We ran r2SCAN meta-GGA on orthorhombic AlYSr₂S₅ (space group Cmc2₁, no. 36) and found that its E_above_hull is 20 meV/atom, its E_coh is 5.04 eV/atom and its crystallographic density D_x is 3.47 g/cm3.

We ran r2SCAN meta-GGA on orthorhombic Zn₃La₇N₂ (space group Cmmm, no. 65) and found that its nearest-neighbour bond length d(La–N) is 2.46 angstrom and its nearest-neighbour bond length d(La–Zn) is 3.37 angstrom.

We ran r2SCAN meta-GGA on La2AsH3 (space group C2/m) and found that its effective mass of holes in a direction inclined at 4° to [101̄] is 0.44 mₑ, its hole effective mass at 23 degrees from the direction perpendicular to the ab plane is 1.2 mₑ and its b-axis hole effective mass is 1.5 mₑ.

We ran r2SCAN meta-GGA on Sr2RhGa7 (space group P-4m2) and found that its orbital-resolved DOS at E_F for Sr 4d (eV⁻¹ per Sr atom) is 0.38, its orbital-resolved DOS at E_F for Rh 4d (eV⁻¹ per Rh atom) is 0.92, its orbital-resolved DOS at E_F for Ga 4s (eV⁻¹ per Ga atom) is 0.062 and its orbital-resolved DOS at E_F for Ga 4p (eV⁻¹ per Ga atom) is 0.31.

When rhombohedral Ni₈MgLa₃ (space group R3m, no. 160) is calculated with r2SCAN meta-GGA, the real part ε_1 of the complex permittivity for 633 nm light is 0.47 and the imaginary part of the dielectric function at 633 nm is 23.

When hexagonal ScRbSe₂ (space group P6₃/mmc, no. 194) is calculated with r2SCAN+rVV10, the volume is 27 Å³/atom.

We ran r2SCAN+U on triclinic MgFeVP₄O₁₄ (space group P1, no. 1) and found that its mean local plus induced spin moment per Fe atom is 5 μB and its mean local plus induced spin moment per V atom is 2 μB.

We ran HSE06 hybrid DFT on monoclinic MoMg₃N₄ (space group C2/m, no. 12) and found that its calculated electronic band gap is 2.7 eV.

We ran r2SCAN meta-GGA on cubic Cm₂Sn₂O₇ (space group Fd3̄m, no. 227) and found that its total magnetic moment is 0.00 μB per formula unit.

We ran r2SCAN meta-GGA on tetragonal Pt₂Sc₅Sb (space group I4/mcm, no. 140) and found that its absorptive part of the interband relative permittivity at 0.5 eV is 68, its absorptive part of the interband relative permittivity at 0.75 eV is 48, its absorptive part of the interband relative permittivity at 1 eV is 37, its absorptive part of the interband relative permittivity at 1.25 eV is 28, its absorptive part of the interband relative permittivity at 1.5 eV is 21 and its absorptive part of the interband relative permittivity at 2 eV is 12.

We ran r2SCAN meta-GGA on monoclinic YbHfP₂O₈ (space group C2/m, no. 12) and found that its heat of formation is -3.0 eV/atom.

We ran r2SCAN with spin–orbit coupling on inverse Heusler GaMnFe₂ and found that its manganese orbital moment m_orb for S ∥ a is 0.008 μB.